formula & case & functional & remark & result \\
\hline
otherwise H-passivated Si(110) surface & reaction AsH2C(CH3)3(g) → AsHC(CH3)3* + H* (dissociative adsorption) at two bonded surface atoms (bare Si and bare Si), 1.25 nm² simulation cell & rev-vdW-DF2//r2SCAN+rVV10 & not checked against measurements & pre-reaction adsorption energy, negative when bound -1.08 eV; reaction energy ΔE, separated reactants → product -2.12 eV; best-site reaction energy, separated reactants to product (best of the sites found) -2.48 eV \\
bare β-Si3N4(0001) & reaction SiMe3(NMe2) → SiMe3* + NMe2* (dissociative adsorption), 1.50 nm² cell & rev-vdW-DF2//r2SCAN+rVV10 & not checked against measurements & pre-reaction adsorption energy, negative when bound -2.22 eV; reaction energy ΔE, separated reactants → product -3.01 eV \\
F-terminated wurtzite ZnO(10-10) with 11.9 F/nm² & ligand transfer F* + BCl3 → Cl* + BFCl2, which hands Cl to a top Zn atom (originally bonded to 4 F and 1 O), in-plane supercell area: 1.34 nm2 & r2SCAN+rVV10 & not checked against measurements; the surface is metastable, as it has a lower form & binding energy of the reactant on the surface before reaction (negative if bound) -1.18 eV; ΔE_rxn (separated reactants → separated products) -1.14 eV; ΔE_rxn (separated reactants → adsorbed products, before desorption) -1.57 eV; reaction energy of the product desorption step 0.43 eV \\
Si(001)-(2×1) with all other surface sites capped by H & reaction C2H2(g) → C2H2* (addition to dangling bonds; one C atom bonds to each site) at the two atoms of one dimer (bare Ge and bare Ge), 2.36 nm² simulation cell & r2SCAN+rVV10 & not checked against measurements & pre-reaction adsorption energy, negative when bound -0.51 eV; reaction energy ΔE, separated reactants → product -2.19 eV \\